Computed values

formula, space group, case, method, surface energy per unit area [J/m2]
Y5Cu3, P4/mmm, "(100) facet, outermost layer a half layer of Y2Cu2, subsurface Y3Cu", r2SCAN, 1.41
SbAsTe3, C2/m, "(201) facet, outermost layer Te, subsurface Te and As", r2SCAN+rVV10, 0.22
SrZnNiF6, P-31c, "(10-10) facet, outermost layer 4 F, subsurface ZnNi", r2SCAN+U, 0.80
β-TeO2, Pbca, "(100) facet, outermost layer a half layer of Te, subsurface a half layer of O, a half layer of O, a half layer of O, a half layer of O, a half layer of Te and Te", r2SCAN+rVV10, 0.55
LaSiAs3, Pna21, "(110) surface, ending in La over LaAs", r2SCAN, 0.58
Ba8AgBi5, I-4, "(100) facet, outermost layer a half layer of AgBi, subsurface 2 Ba", r2SCAN+rVV10, 0.61
La5AgZn4, P4/mmm, "(001) facet, outermost layer a half layer of Ag, subsurface La", r2SCAN, 0.98
KGaCr2O8, C2/m, "(001) facet, outermost layer a half layer of K, subsurface O", r2SCAN, 0.30
Sr6Co(CN2)2N3, P21212, "(010) surface, ending in half a plane of N over C", r2SCAN, 0.70
Mg2ZnIn, P4/mmm, "(100) surface, ending in half a plane of ZnIn over 2 Mg", r2SCAN, 0.78
BiS2, C2/m, "(010) facet, outermost layer BiS2, subsurface BiS2", r2SCAN+rVV10, 0.59
alpha-VIr, Cmmm, "(100) surface, ending in half a plane of Ir over V", r2SCAN, 2.98